hydroxylated monoclinic HfO2(-111), with 2.3 terminal OH and 2.3 bridging OH per nm², surface Hf atom (bonded to 6 O, and to C of the adsorbate; 1.6 Å below the adsorbate-free surface's top heavy atom) beside the adsorbed product of the step Ni(CO)4 → Ni(CO)3* + CO, coverage 0.76 per nm²
functional: PBEsol ΔSCF on r2SCAN+rVV10 geometries
remark: its lab check passed, but had no case like this; its calibration, in a metal, may not carry over; the product may have lower forms; less sure, as electrons probably drifted into a level that the hole pulls down; less sure for a transition metal in a compound
core-level Hf 4f7/2 binding energy (from the vacuum level of the adsorbate-free surface, calibrated to one measured line): 21.11 eV